{"formula": "orthorhombic Ac2GaN2", "sg": "Cmcm", "xc": "DFT (r2SCAN)", "formation energy per atom [eV per atom]": -1.13}